DFT results

The Ga_Sn defect in Zr2CSn MAX phase in P63/mmc, no. 194 (25% Ga doping) was studied in DFT (PBEsol), where its near-Fermi-level density of states (DOS, window half-width ≈ 0.4 eV) equals 0.347 states/eV per atom.

A neutral Pd vacancy in PdHf2 in Fm-3m (24-atom cell) was studied in DFT (r2SCAN), where its near-Fermi-level density of states (DOS, window half-width ≈ 0.4 eV) equals 1.194 states/eV per atom.

The neutral Co_Nb defect in L12 NbCo3 in Pm-3m, no. 221 (32-atom supercell) was studied in DFT (PBEsol) (remark: doubtful), where its near-Fermi-level density of states (DOS, window half-width ≈ 0.4 eV) equals 0.951 states/eV per atom, its near-E_F spin polarization equals -44.45 % and its net magnetic moment of the simulation cell (spin only) equals 18.69 μB.

Within r2SCAN+SOC, monoclinic Mo1 Si8 W3 in C2/m, no. 12 is found to have a near-Fermi-level density of states (DOS, window half-width ≈ 0.4 eV) of 0.099 states/eV per atom.

The Nb_Hf defect in rock-salt hafnium monocarbide in Fm-3m, no. 225 (25% Nb doping) was studied in DFT (LDA) (remark: doubtful), where its near-Fermi-level density of states (DOS, window half-width ≈ 0.4 eV) equals 0.219 states/eV per atom.

Mo substituting for W in TaW in Cmmm (25% Mo) was studied in DFT (r2SCAN), where its near-Fermi-level density of states (DOS, window half-width ≈ 0.4 eV) equals 0.700 states/eV per atom.

Within DFT (PBE), the Zn_Co defect in tetragonal Co1 Fe2 Ni1 in P4/mmm, no. 123 (12.5% Zn doping) is found to have a near-Fermi-level density of states (DOS, window half-width ≈ 0.4 eV) of 1.093 states/eV per atom, a near-E_F spin polarization of -70.86 %, a net magnetic moment of the simulation cell (spin only) of 60.92 μB and a maximum site-projected spin moment of 2.739 μB.

A neutral Nb vacancy in Nb4CoP in P4/mcc (24-atom cell) was studied in DFT (r2SCAN), where its near-Fermi-level density of states (DOS, window half-width ≈ 0.4 eV) equals 0.846 states/eV per atom.

Within WC, the neutral C_i defect in 3R-calcium disilicide ((0001)-oriented, in-plane biaxial strain of -1.2%, supercell size 48 atoms) is found to have a near-Fermi-level density of states (DOS, window half-width ≈ 0.4 eV) of 0.207 states/eV per atom.

Within DFT (r2SCAN), the neutral Mo_Nb defect (site 2 of 2) in trigonal Mo1 N4 Nb2 Ti1 in P3m1, no. 156 (32-atom supercell) is found to have a near-Fermi-level density of states (DOS, window half-width ≈ 0.4 eV) of 0.379 states/eV per atom.

A15 Zr3Au was studied in DFT (r2SCAN), where its near-Fermi-level density of states (DOS, window half-width ≈ 0.4 eV) equals 0.889 states/eV per atom.

hexagonal Mo1 S2 Se2 Ta1 in P-6m2, no. 187 was studied in SCAN (remark: doubtful), where its near-Fermi-level density of states (DOS, window half-width ≈ 0.4 eV) equals 0.378 states/eV per atom.

monoclinic C1 Hf2 N1 in C2/m, no. 12 was studied in DFT (PBEsol), where its near-Fermi-level density of states (DOS, window half-width ≈ 0.4 eV) equals 0.313 states/eV per atom.

tetragonal As1 La1 P1 Pd2 in I4mm, no. 107 was studied in vdW-DF-cx, where its near-Fermi-level density of states (DOS, window half-width ≈ 0.4 eV) equals 0.333 states/eV per atom and its excess enthalpy over a mechanical mixture of I4/mmm LaPd2As2 and I4/mmm LaPd2P2 equals 0.898 meV per atom.

A neutral O interstitial in fcc Ir in Fm-3m (27-atom cell) was studied in DFT (r2SCAN), where its near-Fermi-level density of states (DOS, window half-width ≈ 0.4 eV) equals 0.923 states/eV per atom.

Within DFT (PBEsol), the Al_Co defect in orthorhombic B1 C1 Co1 Cu1 in Amm2, no. 38 (1 out of 8) is found to have a near-Fermi-level density of states (DOS, window half-width ≈ 0.4 eV) of 0.482 states/eV per atom, a near-E_F spin polarization of -7.71 %, a net magnetic moment of the simulation cell (spin only) of 1.117 μB and a maximum site-projected spin moment of 0.406 μB.